Calculations on a neutral vacant S site (site 3 of 3) in K2Sn2S5 (#15) (36-atom cell, from the pure elements) with rSCAN (remark: doubtful: it includes the strain energy of another functional's geometry) yield an E_f of 1.27 eV. Calculations on neutral O in an interstitial position in CdZnSnSe4 (#82) (35-atom cell, from the pure elements) with MACE-MPA-0 (machine-learned potential) yield an E_f of -0.50 eV. Calculations on neutral Ni on the Al site in UNi4Al (#216) (24-atom cell, from the pure elements) with AM05 (remark: doubtful: it includes the strain energy of another functional's geometry) yield an E_f of 0.06 eV. Calculations on neutral As on the Ni site in Mg2Ni3As (#166) (24-atom cell, from the pure elements) with PET-OMat-S (machine-learned potential) yield an E_f of 1.24 eV.